Crystal	Symmetry	experiment	Method	Result
C8H8K2O8Zn	C2/c, No. 15	-	r2SCAN+rVV10	electron effective mass at 11° from the a axis 2.0 m0; me* at 11° from the ab-plane normal 7.9 m0
SrMnAgP	P4/nmm, No. 129	-	DFT (r2SCAN)	real relative permittivity (n² − k²) at 633 nm 2.2; optical dielectric constant (imaginary part, 633 nm) 7.5
CaNb3Se6	P63/mcm	-	DFT (r2SCAN)	real relative permittivity (n² − k²) at 633 nm 16; optical dielectric constant (imaginary part, 633 nm) 5.7
Y5ZnBi2	Pnma, No. 62	-	r2SCAN+rVV10	total magnetic moment per atom 0.1 μB per atom
La3Mg3Ir2Pt	P-62m, No. 189	-	DFT (r2SCAN)	Bader volume averaged over La sites 22.6 Å³; Bader volume averaged over Mg sites 7.6 Å³; Bader volume averaged over Ir sites 35.5 Å³; Bader volume averaged over Pt sites 42.9 Å³
K2Li(SCN)3	Pna21, No. 33	-	hybrid DFT (HSE06)	calculated Eg^dir 5.71 eV; calculated band gap with SOC 5.66 eV
Cs4SrPb3F12	Im-3m	-	hybrid DFT (HSE06)	calculated band gap with SOC 3.68 eV
HfV3B4	Pmm2	-	DFT (r2SCAN)	shear modulus μ 206 GPa; Young's modulus E 486 GPa; Poisson coefficient 0.18; ρ 7.80 g/cc; K 251 GPa; elastic anisotropy index Aᵁ 0.11
CaCr4S8	R-3m, No. 166	-	r2SCAN + SOC	magnetocrystalline anisotropy K -0.33 MJ/m³; anisotropy energy E_ani -0.14 meV per magnetic atom; spin magnetization 0.44 T
Na3La2CeTe6	C2/m, No. 12	-	r2SCAN+rVV10 shifted to the HSE06 gap	calculated absorption onset energy minus bandgap 1.16 eV; direct-transition absorption onset at α = 10 × 10⁴ cm⁻¹ 3.71 eV; direct absorption coefficient at 589 nm 0.00 per μm; theoretical maximum power conversion efficiency of a 0.5 μm thick solar cell from direct absorption 4.5 %
La-4310	Cmce, No. 64	La4Ni3O10 (Fmmm): density 7.16 g/cm³ (powder, 298 K, from literature cell parameters, X-ray density)	r2SCAN+U	ρ 7.09 g/cc
C12H11BrN2O	P-1	-	r2SCAN+rVV10 shifted to the HSE06 gap	n (λ = 589 nm, E at 42° to c) 1.55; RI at 589 nm (vibration direction 38° from a) 1.88; n (λ = 589 nm, E at 49° to c) 2.61
Sc2Pt2Ga3Ge	Cm, No. 8	-	DFT (r2SCAN)	number of 4p electrons per gallium atom in filled states 2.4; Ga 4p-band center vs. EF (occupied states) -3.84 eV; number of 4s electrons per germanium atom in filled states 1.3; Ge 4s-band center vs. EF (occupied states) -9.55 eV; number of 4p electrons per germanium atom in filled states 2.9; Ge 4p-band center vs. EF (occupied states) -4.12 eV
CsCu(SO4)2	P-1, No. 2	-	DFT (r2SCAN)	mean atomic volume 15 Å3/atom
Li2NpSn3Se6	C2/m, No. 12	-	r2SCAN+rVV10	closest Li–Se contact distance 2.81 Å; closest Np–Se contact distance 2.81 Å; closest Sn–Se contact distance 2.90 Å
NbRhSb	F-43m, No. 216	-	DFT (r2SCAN)	μ_0M_s 0.19 T; DOS spin polarization at EF 85 %